Calculated properties

Q: What does HSE06 ΔSCF on r2SCAN geometries give for the nearest metal to an H on metal at an O vacancy holding one H (charge -1; with two electrons trapped on metals) in low-density amorphous InGaZnO4 (4.75 g/cm³) (remark: not checked against measurements; a learned potential made the glass; without the cell's charged background, about 0.2 eV higher per unit of positive charge; some sites may ionize in a larger cell; most sites are probably less stable than at charge +1)?
A: The mean Zn 2p core-level binding-energy shift over 4 Zn sites (relative to the Zn mean in the defect-free film) is -0.21 eV, the minimum Zn 2p core-level binding-energy shift over 4 Zn sites (relative to the Zn mean in the defect-free film) is -0.84 eV and the Zn 2p core-level shift (CLS) from the mean Zn 2p BE of the defect-free film, maximum across the 4 sites that are Zn is 0.30 eV.